DFT results

formula & symmetry & system & experiment & method & remark & computed band gap E$_{g}$ [eV] \\
\hline
MgSn2GeO4 & - & sheet & - & r2SCAN & - & 2.8 \\
TiTaSiGe & Pmn2$_{1}$ & - & - & PBE & - & 0.0 \\
Na$_{2}$SeO$_{4}$ & Fddd & - & - & LDA & - & 3.3 \\
ordered Mg$_{0.5}$Zn$_{0.5}$SiO$_{3}$ & R3 & - & - & r2SCAN & - & 5.4 \\
ordered Sn$_{0.5}$Ge$_{0.25}$Si$_{0.25}$O$_{2}$ & C2 & - & - & HSE06@PBE & - & 4.5 \\
TiSn$_{2}$Se$_{6}$ & R$\bar{3}$ & 2D form, N = 2 layers & - & PBE+D3(BJ) & doubtful: the cells may differ in a second way, such as a distortion that only some of them made, so their differences needn't come from the stated change & 0.0 \\
HfTa$_{2}$Nb$_{2}$C$_{5}$ & Imm2 & - & - & PW91 & - & 0.0 \\
PdNiGeSi & P21/m & (010) surface, 3.4 Å film & - & r2SCAN & - & 0.0 \\
FeCo2Ni2 & - & (100) film, about 11 Å thick (on the ordered crystal's own axes), with Mn for the outermost Co & - & PBEsol & - & 0.0 \\
GaSb-I & - & (110) surface plane, thickness t = 8.8 Å & bulk GaSb (F-43m): band gap 0.68 eV (300 K) & PBE & - & 0.5 \\
Ga$_{2}$Te$_{3}$ & R$\bar{3}$m & (11$\bar{2}$0) surface plane, thickness t = 4.1 Å & bulk Ga2Te3 (sphalerite type, F-43m): band gap 1.1 eV & PBEsol & - & 1.1 \\
ordered ZnSe$_{0.8}$Te$_{0.2}$ & I$\bar{4}$m2 & (100) surface plane, thickness t = 4.1 Å & - & HSEsol & - & 2.9 \\